Computed values

Q: What does PBE give for tetragonal ordered Al0.5Ga0.5F3 (P4/mmm, tetragonal) (remark: doubtful: it includes the strain energy of another functional's geometry)?
A: The energy of mixing from AlF3 and GaF3 in the Pm-3m structure is 9.640 meV/atom.